Task: estimate the r²SCAN result for the 24 Zn atoms in low-density amorphous InGaZnO4 (5.53 g/cm³) (melt-quench model no. 5, without defects) (remark: not checked against measurements; a learned potential made the glass).
Answer: mean initial-state Zn 1s binding-energy shift (of the 16 bonded to 4 O, relative to the mean of all) 0.02 eV and mean initial-state Zn 1s binding-energy shift (of the 6 bonded to 5 O, relative to the mean of all) -0.12 eV

Q: What does r2SCAN+rVV10 give for a C atom (in C5H10O2; bonded to 4 C) of reacted tBuCOOH (turned into C6H13O2 (with CH3 from the slab, on Si)) on amorphous SiO2 surface at a coverage of 4.1 Si-CH3 groups per nm² (adsorption density 0.69 nm⁻²) (remark: one small patch, and a learned potential made the glass; other products may be lower)?
A: The shortest bond length C-C is 1.53 Å, the longest bond length C-C is 1.55 Å and the height above the adsorbate-free surface's top heavy atom is 1.1 Å.